First-principles data

[HSE03] ScPtGe (Pnma), (001) surface, 3.7 Å film: mean density of states in a window of roughly ±0.2 eV centred on E_F = 0.546 states/eV per atom
[r²SCAN+SOC] PtCu2Al2 (P3m1), Cu_Al⁰ center (9-fold site), 30 atoms/cell: mean density of states in a window of roughly ±0.4 eV centred on E_F = 0.339 states/eV per atom
[TM] Mo2SSeTe2 (Pm), Cu_i⁰ center, 36 atoms/cell: computed largest energy gap near the Fermi level = 0.562 eV, computed ε(lowest unoccupied) − ε(highest occupied) = 0.000 eV
[DFT-r2SCAN] titanium trisulfide, Ti_S⁰ center (3-fold site) in a sheet, Ti-rich limit, 32-atom supercell: ΔE_f = -2.10 eV
[HSE12] Ba2Sn3O8 (C2/m): computed E_g (direct) = 4.918 eV, m_h* (harmonic average over directions) = 1.909 m0
[DFT-r2SCAN] RhCoP (100) (P4/nmm), t_film = 3.5 Å: electron work function = 4.76 eV
[vdW-DF-C09] MgZnGeSiO6 (Cc) (remark: doubtful): m_h* (harmonic average over directions) = 3.474 m0
[vdW-DF-C09] ZrTi3S4Se4 (Cm): mean density of states in a window of roughly ±0.4 eV centred on E_F = 0.308 states/eV per atom